First-principles data

Formula  System  Functional  Largest angle subtended at Ta by two F atoms [°]
gaseous TaPhF4  name: tetrafluoro(phenyl)tantalum  ωB97X-D3(BJ)  179
gaseous Ta(iPr)F4⁻  doublet, anion of: tetrafluoro(isopropyl)tantalum  ωB97X-D3(BJ)  162
gaseous Ta(CF3)F4  name: tetrafluoro(trifluoromethyl)tantalum  ωB97X-D3(BJ)  163